Relaxed structures from a DFT study of the aqueous cleavage of the Si-N bond of SiF3-NHSi(OH)3 (a cluster model of silicon nitride) by water (helped by H3PO4); 3 further explicit waters

They can include metastable forms and fragments. Learned potentials proposed many of the starting structures.

The reactants' complex (3 F, 15 H, 1 N, 11 O, 1 P and 2 Si atoms, singlet), relaxed in B3LYP-D4 in a continuum of water:
33
pbc="F F F"
O 1.624 -0.541 -2.886
Si 0.667 -1.567 -2.038
O 0.611 -3.042 -2.751
O -0.899 -1.126 -1.97
N 1.383 -1.536 -0.472
Si 2.883 -0.979 -0.003
F 4.069 -1.543 -0.906
F 3.203 -1.407 1.497
F 3.087 0.601 -0.043
O -0.558 -1.613 1.707
O -1.664 2.499 -1.086
P -1.402 1.672 0.205
O -2.185 2.465 1.302
O -1.814 0.233 0.102
O 0.139 1.826 0.493
O -1.558 1.227 -3.313
O -1.333 2.01 3.69
O 0.752 0.52 2.695
H 1.626 -0.566 -3.855
H 1.445 -3.483 -2.972
H -1.241 -0.644 -1.162
H 0.755 -1.792 0.307
H -1.138 -2.22 2.191
H 0.374 -0.375 2.493
H -1.632 1.994 -1.981
H -1.895 2.284 2.27
H -1.149 -1.016 1.19
H -1.368 0.306 -3.025
H -2.423 1.19 -3.75
H -1.93 1.451 4.211
H -0.543 1.448 3.5
H 0.469 1.34 1.313
H 1.645 0.384 3.047

The products' complex (3 F, 15 H, 1 N, 11 O, 1 P and 2 Si atoms, singlet), relaxed in B3LYP-D4 in a continuum of water:
33
pbc="F F F"
O -1.916 1.467 1.923
Si -1.511 1.094 0.421
O -2.549 1.665 -0.687
O -1.238 -0.471 0.099
N 0.079 1.911 0.055
Si 1.789 -1.669 1.753
F 2.011 -3.323 2.042
F 2.662 -1.307 3.085
F 1.549 -0.01 1.472
O -1.132 -0.148 3.815
O 0.471 0.984 -2.659
P 1.063 -0.477 -2.784
O 2.346 -0.393 -1.891
O 0.029 -1.452 -2.09
O 1.334 -0.912 -4.17
O -1.945 1.376 -3.434
O 0.116 -1.825 1.918
O 2.557 -1.778 0.269
H -1.62 0.894 2.703
H -3.2 2.349 -0.466
H -0.786 -1.029 0.8
H 0.085 2.92 0.251
H -0.655 -0.815 3.273
H -0.458 0.233 4.399
H 0.343 1.777 -0.942
H 2.377 -0.918 -1.022
H -0.442 -1.094 -1.29
H -2.324 1.551 -2.547
H -2.087 2.19 -3.943
H 0.832 1.472 0.613
H -0.193 -2.732 2.068
H -0.454 1.137 -3.068
H 2.866 -2.666 0.033

An intermediate (3 F, 15 H, 1 N, 11 O, 1 P and 2 Si atoms, singlet), relaxed in B3LYP-D4 in a continuum of water:
33
pbc="F F F"
O -1.785 0.944 -0.9
Si -1.391 -0.537 -1.479
O -1.469 -1.642 -0.235
O -2.547 -0.892 -2.59
N 0.139 -0.549 -2.233
Si 1.709 -0.235 -1.608
F 2.269 1.297 -1.378
F 2.744 -1.413 -1.118
F 2.415 -0.265 -3.138
O 2.149 -3.514 0.696
O 1.384 1.057 2.247
P 1.106 -0.24 1.559
O -0.312 -0.807 2.006
O 2.196 -1.273 2.007
O 1.008 -0.181 0.035
O -0.016 3.064 -0.856
O -2.239 1.318 1.77
O -0.193 2.961 1.681
H -2.075 1.044 0.04
H -2.328 -2.067 -0.079
H -2.47 -1.713 -3.101
H 0.107 -0.672 -3.245
H 2.152 -2.181 1.553
H -0.657 2.333 -1.03
H 0.5 2.236 1.943
H -0.794 -1.239 1.241
H 0.854 2.69 -1.087
H -0.085 3.08 0.655
H 2.301 -3.129 -0.186
H -3.082 1.406 2.241
H 1.264 -3.91 0.649
H -1.073 2.483 1.79
H -1.78 0.543 2.151

An intermediate (3 F, 15 H, 1 N, 11 O, 1 P and 2 Si atoms, singlet), relaxed in B3LYP-D4 in a continuum of water:
33
pbc="F F F"
O -3.327 2.907 1.181
Si -1.959 2.03 1.06
O -0.69 3.027 1.094
O -2.01 0.868 2.201
N -2.128 1.262 -0.551
Si -0.806 0.016 -1.226
F -1.776 -0.198 -2.578
F -1.597 -1.255 -0.438
F 0.024 1.264 -1.975
O 2.754 0.002 -2.471
O 1.4 -0.361 2.295
P 1.486 0.475 0.963
O 1.736 1.916 1.258
O 2.658 -0.217 0.173
O 0.141 0.249 0.252
O 0.41 -1.177 -1.888
O -0.308 -2.317 1.782
O 1.104 -3.193 -0.433
H -3.442 3.53 1.915
H 0.243 2.682 1.173
H -1.33 0.177 2.215
H -3.031 0.772 -0.586
H 0.787 -1.153 2.215
H 0.68 -1.976 -1.307
H 2.73 0.872 -2.903
H 1.248 -0.771 -2.238
H 2.763 -0.009 -0.799
H -2.216 1.999 -1.262
H -0.958 -1.928 1.161
H -0.814 -2.815 2.442
H 3.476 -0.488 -2.898
H 2.061 -3.156 -0.274
H 0.69 -3.036 0.447

An intermediate (3 F, 15 H, 1 N, 11 O, 1 P and 2 Si atoms, singlet), relaxed in B3LYP-D4 in a continuum of water:
33
pbc="F F F"
O -4.081 1.066 -1.795
Si -3.213 0.36 -0.616
O -4.116 0.342 0.735
O -2.741 -1.096 -1.199
N -1.7 1.24 -0.309
Si -0.502 0.662 1.177
F 0.525 1.937 0.666
F -1.338 1.728 2.181
F -1.635 -0.562 1.517
O 2.987 -0.079 -2.389
O 0.31 -0.37 0.001
P 0.621 -1.803 -0.455
O 1.006 -1.7 -1.976
O -0.697 -2.664 -0.447
O 1.672 -2.48 0.368
O 3.089 1.209 0.05
O 0.578 0.159 2.45
O 2.815 -0.703 1.841
H -4.646 1.831 -1.607
H -3.671 0.007 1.532
H -3.332 -1.579 -1.799
H -1.916 2.228 -0.125
H 3.828 -0.545 -2.519
H 1.799 -1.089 -2.167
H 2.196 1.586 0.22
H -1.125 1.253 -1.159
H -1.502 -2.15 -0.73
H 3.718 1.938 0.169
H 3.091 0.414 -1.538
H 0.487 0.657 3.275
H 1.887 -0.307 2.198
H 3.111 -0.002 1.18
H 2.493 -1.488 1.272

An intermediate (3 F, 15 H, 1 N, 11 O, 1 P and 2 Si atoms, singlet), relaxed in B3LYP-D4 in a continuum of water:
33
pbc="F F F"
O -2.854 0.813 -1.43
Si -1.713 -0.19 -2.036
O -1.88 -1.748 -1.499
O -1.945 -0.286 -3.655
N -0.188 0.34 -1.478
Si 1.344 -0.431 -1.511
F 0.997 -1.272 -2.925
F 1.67 -1.865 -0.765
F 2.651 0.263 -2.186
O -0.897 -2.225 1.025
O 1.498 1.964 2.013
P 1.439 0.504 1.514
O -0.016 0.005 1.754
O 2.442 -0.255 2.419
O 1.836 0.4 0.05
O -2.157 1.724 1.045
O 3.256 -2.465 1.459
O -0.126 3.55 0.898
H -2.705 1.154 -0.513
H -2.627 -2.281 -1.811
H -1.982 0.536 -4.167
H -0.261 1.123 -0.83
H 2.807 -1.152 2.053
H -2.838 1.85 1.724
H 0.856 2.638 1.54
H -0.342 -0.946 1.445
H -1.524 1.072 1.415
H 0.108 3.703 -0.032
H -1.618 -2.49 1.618
H 2.822 -2.448 0.584
H -1.308 -2.127 0.131
H -0.955 3.01 0.879
H 4.209 -2.47 1.274

An intermediate (3 F, 15 H, 1 N, 11 O, 1 P and 2 Si atoms, singlet), relaxed in B3LYP-D4 in a continuum of water:
33
pbc="F F F"
O -3.029 -1.156 -0.939
Si -2.571 0.17 -0.129
O -3.878 0.66 0.701
O -1.959 1.351 -1.043
N -1.325 -0.332 1.085
Si -0.126 0.965 1.853
F 0.241 -0.143 2.984
F -1.41 1.952 2.012
F 0.845 2.095 2.619
O 0.329 -2.386 -0.233
O 2.386 -0.874 0.143
P 2.114 0.619 -0.248
O 2.037 0.893 -1.704
O 3.275 1.43 0.398
O 0.756 0.997 0.449
O -0.284 0.617 -2.975
O -1.008 -1.956 -2.551
O 3.536 1.408 2.954
H -2.385 -1.546 -1.586
H -3.817 1.438 1.276
H -1.338 1.133 -1.794
H -0.748 -1.101 0.688
H 1.619 -1.52 -0.043
H -0.288 1.094 -3.819
H 0.386 -3.321 0.015
H 0.618 0.749 -2.573
H 3.415 1.364 1.41
H -1.827 -0.784 1.861
H -0.699 -1.082 -2.897
H -1.085 -2.552 -3.311
H -0.088 -2.352 -1.131
H 2.617 1.638 3.192
H 3.69 0.53 3.337

An intermediate (3 F, 15 H, 1 N, 11 O, 1 P and 2 Si atoms, singlet), relaxed in B3LYP-D4 in a continuum of water:
33
pbc="F F F"
O -0.952 -2.455 3.058
Si -0.62 -1.407 1.855
O 0.891 -1.759 1.418
O -0.93 0.094 2.371
N -1.752 -1.789 0.505
Si -1.862 -0.999 -1.285
F -3.073 -2.071 -1.661
F -1.837 -0.274 -2.786
F -0.611 -2.02 -1.7
O 2.632 1.863 1.456
O -0.346 0.252 -0.773
P -0.223 1.87 -0.626
O 0.192 2.093 0.869
O -1.688 2.346 -0.74
O 0.734 2.427 -1.604
O 1.89 -0.829 -0.956
O -2.914 0.213 -0.61
O 3.267 1.44 -1.155
H -1.727 -2.314 3.622
H 1.33 -1.445 0.595
H -0.565 0.879 1.904
H -1.669 -2.799 0.327
H 1.211 2.004 1.108
H 3.062 1.698 0.582
H 0.597 -0.212 -0.941
H -2.704 -1.679 0.879
H -2.354 1.529 -0.667
H 2.557 -0.099 -1.08
H 1.996 -1.455 -1.689
H -3.783 0.24 -1.041
H 2.758 1.048 1.968
H 2.478 1.934 -1.481
H 4.013 1.677 -1.726

An intermediate (3 F, 15 H, 1 N, 11 O, 1 P and 2 Si atoms, singlet), relaxed in B3LYP-D4 in a continuum of water:
33
pbc="F F F"
O -1.196 -2.359 3.043
Si -0.684 -1.334 1.888
O 0.868 -1.631 1.548
O -1.037 0.18 2.335
N -1.705 -1.817 0.486
Si -1.742 -1.008 -1.288
F -2.986 -2.039 -1.667
F -1.786 -0.235 -2.755
F -0.521 -2.036 -1.734
O 2.676 1.857 1.354
O -0.395 0.214 -0.736
P -0.316 1.888 -0.647
O 0.186 2.097 0.837
O -1.747 2.332 -0.723
O 0.671 2.355 -1.654
O 1.878 -0.783 -0.855
O -2.947 0.184 -0.586
O 3.197 1.465 -1.291
H -0.896 -2.252 3.958
H 1.339 -1.315 0.745
H -0.597 0.941 1.891
H -1.523 -2.813 0.306
H 1.196 1.997 1.025
H 3.083 1.717 0.466
H 0.579 -0.213 -0.864
H -2.682 -1.801 0.806
H -2.611 1.175 -0.623
H 2.523 -0.052 -1.07
H 1.963 -1.464 -1.541
H -3.841 0.135 -0.968
H 2.821 1.027 1.837
H 2.357 1.911 -1.566
H 3.873 1.678 -1.953

An intermediate (3 F, 15 H, 1 N, 11 O, 1 P and 2 Si atoms, singlet), relaxed in B3LYP-D4 in a continuum of water:
33
pbc="F F F"
O -0.116 -1.64 1.343
Si -1.472 -1.019 0.702
O -2.77 -1.826 1.244
O -1.461 -1.002 -0.928
N -1.651 0.716 1.12
Si -0.939 1.465 2.842
F -0.515 2.087 4.324
F -1.588 0.136 3.531
F -1.942 2.717 2.55
O -0.63 -3.148 -2.239
O 2.555 -0.017 -2.163
P 1.6 0.767 -1.214
O 1.481 0.176 0.156
O 0.185 0.879 -1.911
O 2.194 2.205 -1.247
O 0.592 1.523 2.267
O 2.048 -2.49 -2.557
O 1.533 3.713 0.73
H 0.697 -1.22 0.981
H -2.849 -2.053 2.183
H -1.21 -1.833 -1.426
H -2.657 0.929 1.133
H -0.722 -3.966 -1.722
H -1.101 -3.32 -3.071
H 2.326 -1.008 -2.327
H -1.287 1.307 0.361
H -0.468 0.175 -1.638
H 1.18 3.092 1.404
H 0.88 1.026 1.458
H 1.094 -2.728 -2.477
H 2.31 -2.767 -3.45
H 1.907 2.823 -0.477
H 0.793 4.302 0.513
